Simulation summary

HSE06 on r²SCAN geometries run on amorphous In-Ga-Zn oxide (In:Ga:Zn = 3:2:1), O atom (bonded to 3 In and 1 Ga; 3.19 Å from the defect) at interstitial H (charge -1; as a hydroxyl; nearest metals Ga at 2.4 Å, In at 2.7 Å, Ga at 2.8 Å, Ga at 3.0 Å and Ga at 3.0 Å) (remark: such values missed their lab check; a learned potential made the glass; metals trap two of the electrons, and in HSE06 such forms are almost never as stable as charge +1) finished: ¹⁷O quadrupolar coupling constant C_Q = 1.26 MHz
r2SCAN meta-GGA run on amorphous Ga2O3, O atom (bonded to 3 Ga; 3.05 Å from the defect) at an O vacancy holding one H (charge -1; as H on metal; the missing O was bonded to 3 Ga; nearest metals Ga at 1.7 Å, Ga at 1.7 Å, Ga at 2.0 Å, Ga at 3.3 Å and Ga at 3.3 Å) (remark: such values missed their lab check; a learned potential made the glass; metals trap two of the electrons) finished: ¹⁷O quadrupolar coupling constant C_Q = 6.33 MHz, quadrupolar asymmetry = 0.09
LAK on r²SCAN geometries run on amorphous multicomponent oxide with In, Ga and Zn cations in a mole ratio of 1:4:1, O atom (bonded to 1 In and 2 Ga; 3.33 Å from the defect) at interstitial H (charge -1; as H on metal; nearest metals Ga at 1.5 Å, Ga at 2.6 Å, Ga at 2.6 Å, In at 2.9 Å and Zn at 3.2 Å) (remark: such values missed their lab check; a learned potential made the glass; usually not the lowest form at this charge; includes a lasting rearrangement of the glass) finished: ¹⁷O quadrupolar coupling constant C_Q = 5.02 MHz
HSE06 on r²SCAN geometries run on amorphous Ga-Zn oxide (Ga:Zn = 1:1), O atom (bonded to 2 Ga and 2 Zn; 3.87 Å from the defect) at interstitial H (charge +1; as a hydroxyl; nearest metals Ga at 2.4 Å, Zn at 2.5 Å, Ga at 2.6 Å, Zn at 3.1 Å and Zn at 3.1 Å) (remark: such values missed their lab check; a learned potential made the glass; includes a lasting rearrangement of the glass) finished: ¹⁷O quadrupolar coupling constant C_Q = 3.62 MHz
LAK on r²SCAN geometries run on amorphous indium gallium oxide with an atomic In:Ga ratio of 1:2, O atom (bonded to 2 In and 1 Ga; 3.24 Å from the defect) at interstitial H (charge -1; as H on metal; nearest metals In at 1.8 Å, In at 2.0 Å, Ga at 2.7 Å, Ga at 2.9 Å and Ga at 3.0 Å) (remark: such values missed their lab check; a learned potential made the glass; usually not the lowest form at this charge; the sign means little, as η is near 1) finished: ¹⁷O quadrupolar coupling constant C_Q = -4.05 MHz
HSE06 on r²SCAN geometries run on amorphous In-Ga-Zn oxide (In:Ga:Zn = 2:3:1), O atom (bonded to 1 In, 2 Ga and 1 Zn; 3.43 Å from the defect) at an O vacancy (charge 0; the missing O was bonded to 2 In and 2 Ga; nearest metals Ga at 1.6 Å, In at 2.0 Å, In at 2.2 Å, Ga at 2.2 Å and Zn at 3.5 Å) (remark: such values missed their lab check; a learned potential made the glass) finished: ¹⁷O quadrupolar coupling constant C_Q = -2.95 MHz
HSE06 on r²SCAN geometries run on amorphous multicomponent oxide with In, Ga and Zn cations in a mole ratio of 5:1:6, O atom (bonded to 1 In and 3 Zn; 3.86 Å from the defect) at an O vacancy with one H 2.7 Å away (charge -1; as H on metal; the missing O was bonded to 1 In and 3 Zn; the metals nearest to the vacant site are Zn at 1.6 Å, Zn at 1.8 Å, In at 2.0 Å, Zn at 2.2 Å and Zn at 3.1 Å) (remark: such values missed their lab check; a learned potential made the glass; it may ionize in a larger cell; metals trap two of the electrons, and in HSE06 such forms are almost never as stable as charge +1) finished: ¹⁷O quadrupolar coupling constant C_Q = 1.65 MHz
LAK on r²SCAN geometries run on amorphous In-Zn oxide (In:Zn = 1:2), O atom (bonded to 2 In and 1 Zn; to 3 In and 1 Zn without the defect; 3.00 Å from the defect) at an O vacancy holding one H (charge +1; as H on metal; the missing O was bonded to 1 In and 3 Zn; nearest metals Zn at 1.9 Å, Zn at 1.9 Å, In at 2.4 Å, Zn at 2.8 Å and In at 3.0 Å) (remark: such values missed their lab check; a learned potential made the glass; includes a lasting rearrangement of the glass) finished: ¹⁷O quadrupolar coupling constant C_Q = -3.41 MHz
HSE06 on r²SCAN geometries run on amorphous In-Ga-Zn oxide (In:Ga:Zn = 1:3:2), O atom (bonded to 1 In, 1 Ga and 1 Zn; 2.98 Å from the defect) at an O vacancy (charge +2; the missing O was bonded to 2 In and 1 Ga; nearest metals In at 2.2 Å, Ga at 2.8 Å, In at 3.0 Å, Zn at 3.2 Å and Ga at 3.3 Å) (remark: such values missed their lab check; a learned potential made the glass) finished: ¹⁷O quadrupolar coupling constant C_Q = 5.78 MHz
HSE06 on r²SCAN geometries run on amorphous gallium zinc oxide with an atomic Ga:Zn ratio of 5:1, O atom (bonded to 3 Ga at 1.86 to 1.98 Å), defect-free, melt-quenched sample 3 (remark: such values missed their lab check; a learned potential made the glass; the sign means little, as η is near 1) finished: ¹⁷O quadrupolar coupling constant C_Q = 5.14 MHz
HSE06 on r²SCAN geometries run on amorphous indium zinc oxide with an atomic In:Zn ratio of 5:1, O atom (of a hydroxyl; neighbours In at 2.23 Å (which has 6 O), In at 2.26 Å (5 O), In at 2.28 Å (5 O); H at 0.984 Å; 0.98 Å from the defect) at interstitial H (charge +1; as a hydroxyl; nearest metals In at 2.4 Å, In at 2.6 Å, Zn at 2.8 Å, In at 2.8 Å and In at 2.8 Å) (remark: such values missed their lab check; a learned potential made the glass) finished: ¹⁷O quadrupolar coupling constant C_Q = -5.05 MHz, quadrupolar asymmetry = 0.49
r2SCAN meta-GGA run on amorphous gallium zinc oxide with an atomic Ga:Zn ratio of 1:2, O atom (bonded to 1 Ga and 2 Zn; to 1 Ga and 3 Zn without the defect; 3.45 Å from the defect) at interstitial H (charge -1; as a hydroxyl; nearest metals Zn at 2.2 Å, Zn at 2.4 Å, Zn at 2.4 Å, Zn at 2.5 Å and Zn at 2.6 Å) (remark: such values missed their lab check; a learned potential made the glass; metals trap two of the electrons, and in HSE06 such forms are almost never as stable as charge +1; includes a lasting rearrangement of the glass; the sign means little, as η is near 1) finished: ¹⁷O quadrupolar coupling constant C_Q = 3.94 MHz, quadrupolar asymmetry = 0.96
HSE06 on r²SCAN geometries run on amorphous indium gallium oxide with an atomic In:Ga ratio of 2:1, O atom (bonded to 2 In and 1 Ga at 1.85 to 2.11 Å), defect-free, melt-quenched sample 6 (remark: such values missed their lab check; a learned potential made the glass) finished: ¹⁷O quadrupolar coupling constant C_Q = 5.63 MHz
LAK on r²SCAN geometries run on amorphous indium gallium oxide with an atomic In:Ga ratio of 1:5, O atom (bonded to 1 In and 2 Ga; to 1 In and 3 Ga without the defect; 2.90 Å from the defect) at an O vacancy holding one H (charge -1; as H on metal; the missing O was bonded to 3 Ga; nearest metals Ga at 2.0 Å, Ga at 2.2 Å, Ga at 2.2 Å, Ga at 3.4 Å and In at 3.5 Å) (remark: such values missed their lab check; a learned potential made the glass; it may ionize in a larger cell; metals trap two of the electrons, and in HSE06 such forms are almost never as stable as charge +1) finished: ¹⁷O quadrupolar coupling constant C_Q = 3.39 MHz
r2SCAN meta-GGA run on amorphous multicomponent oxide with In, Ga and Zn cations in a mole ratio of 2:1:3, O atom (bonded to 1 In, 1 Ga and 2 Zn at 1.87 to 2.31 Å), defect-free, melt-quenched sample 4 (remark: such values missed their lab check; a learned potential made the glass; the sign means little, as η is near 1) finished: ¹⁷O quadrupolar coupling constant C_Q = -2.83 MHz, quadrupolar asymmetry = 0.95
HSE06 on r²SCAN geometries run on amorphous multicomponent oxide with In, Ga and Zn cations in a mole ratio of 4:2:3, O atom (bonded to 2 In, 1 Ga and 1 Zn; to 2 In and 1 Ga without the defect; 2.72 Å from the defect) at an O vacancy holding one H (charge -1; as H on metal; the missing O was bonded to 1 In, 1 Ga and 2 Zn; nearest metals Zn at 1.6 Å, Ga at 1.7 Å, Zn at 2.0 Å, In at 2.6 Å and Zn at 3.2 Å) (remark: such values missed their lab check; a learned potential made the glass; it may ionize in a larger cell; metals trap two of the electrons, and in HSE06 such forms are almost never as stable as charge +1) finished: ¹⁷O quadrupolar coupling constant C_Q = -4.01 MHz
HSE06 on r²SCAN geometries run on amorphous InGaZnO4 quenched at 3 K/ps, O atom (bonded to 2 In and 1 Ga; 3.73 Å from the defect) at an O vacancy (charge +2; the missing O was bonded to 1 Ga and 2 Zn; nearest metals Zn at 2.2 Å, Ga at 2.7 Å, Zn at 2.8 Å, Zn at 3.0 Å and Ga at 3.5 Å) (remark: such values missed their lab check; a learned potential made the glass; includes a lasting rearrangement of the glass) finished: ¹⁷O quadrupolar coupling constant C_Q = 4.81 MHz
r2SCAN meta-GGA run on amorphous gallium zinc oxide with an atomic Ga:Zn ratio of 2:1, O atom (bonded to 3 Ga at 1.78 to 1.96 Å), defect-free, melt-quenched sample 8 (remark: such values missed their lab check; a learned potential made the glass) finished: ¹⁷O quadrupolar coupling constant C_Q = 4.89 MHz, quadrupolar asymmetry = 0.65
r2SCAN meta-GGA run on amorphous In-Ga-Zn oxide (In:Ga:Zn = 3:1:1), O atom (bonded to 3 In and 1 Zn; 3.78 Å from the defect) at interstitial H (charge -1; as H on metal; nearest metals Zn at 1.6 Å, In at 1.9 Å, In at 2.3 Å, Zn at 3.0 Å and Zn at 3.5 Å) (remark: such values missed their lab check; a learned potential made the glass; usually not the lowest form at this charge) finished: ¹⁷O quadrupolar coupling constant C_Q = -1.63 MHz, quadrupolar asymmetry = 0.52
HSE06 on r²SCAN geometries run on amorphous indium zinc oxide with an atomic In:Zn ratio of 1:3, O atom (bonded to 3 In and 1 Zn at 1.97 to 2.36 Å), defect-free, melt-quenched sample 7 (remark: such values missed their lab check; a learned potential made the glass) finished: ¹⁷O quadrupolar coupling constant C_Q = 4.27 MHz
LAK on r²SCAN geometries run on amorphous multicomponent oxide with In, Ga and Zn cations in a mole ratio of 10:1:1, O atom (of a hydroxyl; neighbours Zn at 2.14 Å (which has 4 O), In at 2.24 Å (6 O), In at 2.38 Å (6 O); H at 0.988 Å; 0.99 Å from the defect) at interstitial H (charge -1; as a hydroxyl; nearest metals In at 2.6 Å, In at 2.6 Å, In at 2.8 Å, In at 2.9 Å and Zn at 2.9 Å) (remark: such values missed their lab check; a learned potential made the glass; metals trap two of the electrons, and in HSE06 such forms are almost never as stable as charge +1; includes a lasting rearrangement of the glass) finished: ¹⁷O quadrupolar coupling constant C_Q = -5.63 MHz, quadrupolar asymmetry = 0.25
LAK on r²SCAN geometries run on amorphous indium gallium oxide with an atomic In:Ga ratio of 3:1, O atom (bonded to 2 In and 1 Ga; 3.50 Å from the defect) at interstitial H (charge -1; as a hydroxyl; nearest metals In at 2.6 Å, In at 2.6 Å, In at 3.0 Å, In at 3.0 Å and Ga at 3.2 Å) (remark: such values missed their lab check; a learned potential made the glass; it may ionize in a larger cell; metals trap two of the electrons, and in HSE06 such forms are almost never as stable as charge +1; includes a lasting rearrangement of the glass) finished: ¹⁷O quadrupolar coupling constant C_Q = 3.73 MHz
HSE06 on r²SCAN geometries run on amorphous In-Zn oxide (In:Zn = 2:1), O atom (bonded to 1 In and 3 Zn at 1.97 to 2.11 Å), defect-free, quenched sample 4 (remark: such values missed their lab check; a learned potential made the glass) finished: ¹⁷O quadrupolar coupling constant C_Q = 2.26 MHz
r2SCAN meta-GGA run on In2O3 with an amorphous structure, O atom (bonded to 4 In; 3.72 Å from the defect) at interstitial H (charge -1; as a hydroxyl; nearest metals In at 2.7 Å, In at 2.8 Å, In at 2.9 Å, In at 3.2 Å and In at 3.7 Å) (remark: such values missed their lab check; a learned potential made the glass; metals trap two of the electrons, and in HSE06 such forms are almost never as stable as charge +1) finished: ¹⁷O quadrupolar coupling constant C_Q = 2.10 MHz, quadrupolar asymmetry = 0.54